OFR2 gives tantalum disulfide (TaS2) (R-3m) (-0.8% equibiaxial strain in (0001)) a DOS within ~0.2 eV of EF of 0.501 states/eV per atom and a ⟨vF⟩ of 5.212 10⁵ m/s.
optB88-vdW predicts that NiSnGe (F-43m) has a volume per atom of 19 Å³/atom.